DFT results

At the r2SCAN meta-GGA level, Al₄N₃P in Cm (shear strain of +1.5% between the [010] and [100] directions) shows a total energy per atom referenced to zero strain of 0.810 meV/atom and a shear stress component of 1.374 GPa.

At the PET-OMAD-S (machine-learned potential) level, AlB₂N₂P in I4̄m2 (+1.5% axial strain in the [001] direction) shows a total energy per atom referenced to zero strain of 2.139 meV/atom and a uniaxial tensile stress (negative in compression) of 4.783 GPa.

According to PET-OMAD-S (machine-learned potential), Rh₅Nb in Cmmm (under biaxial strain of +1.2% in the (001) plane) has a total energy per atom referenced to zero strain of 5.259 meV/atom and a mean in-plane normal stress in the tension-positive convention of 4.888 GPa.

At the DFT (PBEsol) level, rhombohedral Sb ((112̄0) plane strained biaxially by +1%, remaining dimensions unchanged) shows a total energy per atom referenced to zero strain of 1.805 meV/atom and a mean in-plane normal stress in the tension-positive convention of 1.000 GPa.

According to PET-MAD-S 1.6+D3(BJ) (machine-learned potential), InAuS₂ in R3̄m (-1% axial strain in the [0001] direction) has a total energy per atom referenced to zero strain of 1.524 meV/atom and a uniaxial tensile stress (negative in compression) of -2.071 GPa.

According to PET-OMAD-S (machine-learned potential), Sc₂S₂Te in Immm (under biaxial strain of +1.5% in the (100) plane) has a total energy per atom referenced to zero strain of 3.798 meV/atom and a mean in-plane normal stress in the tension-positive convention of 1.637 GPa.

At the PET-OMAD-S (machine-learned potential) level, Cd₅SSeTe₃ in R3m (-0.8% axial strain in the [0001] direction) shows a total energy per atom referenced to zero strain of 0.337 meV/atom and a uniaxial tensile stress (negative in compression) of -0.432 GPa.

According to r2SCAN meta-GGA, MgCd2Te3 in Cmc21 (-2.25% uniaxial strain along [001]) has a total energy per atom referenced to zero strain of 2.862 meV/atom and a uniaxial tensile stress (negative in compression) of -1.154 GPa.